Computed values

According to r2SCAN+rVV10, Pca2₁ HfO$_{2}$ with 6.25% Ca on cation sites, compensated by vacancies on 3.12% of O sites ((111) film, +2% biaxial strain, Hf$_{30}$Ca$_{2}$O$_{62}$ SQS cell, single domain, axis 1 = long axis, axis 3 ∥ P (fluorite reference)) has a clamped-ion piezoelectric stress constant e33 of 0.51 C m⁻², an internal-strain term of e33 of -1.56 C m⁻² and a C33 at fixed internal atomic coordinates of 418 GPa.
At the r2SCAN+rVV10 level, TiCl$_{4}$ on clean TiC(100) (adsorbed without dissociation, 0.82/nm²) shows a d$_{min}$(Cl_ads-Ti_surf) of 2.56 Å, a d$_{min}$(Ti_ads-C_surf) of 1.94 Å and a largest Ti-Cl bond length change upon adsorption of 0.165 Å.
According to PBEsol, monoclinic (P21/c) HfO2 with Co on 6.25% of the cation sites and compensating vacancies on 3.12% of the O sites (stress-free, one quasi-random Hf30Co2O62 cell) has a one third of the trace of the static dielectric tensor at fixed strain of 17.9, a smallest eigenvalue of the static ε$_{r}$ tensor at zero strain change of 15.1, an intermediate principal clamped static permittivity ε^S of 18.8 and a maximum principal value of the clamped static dielectric tensor (constant strain) of 19.7.
At the HSE06 on r2SCAN+rVV10 geometries level, monoclinic (P21/c) ZrO2 with Zn on 9.38% of the cation sites and compensating vacancies on 4.69% of the O sites (stress-free, one quasi-random Zr29Zn3O61 cell) (remark: not checked against measurements) shows an energy relative to the polar orthorhombic Pca2_1 phase of -59.1 meV per formula unit.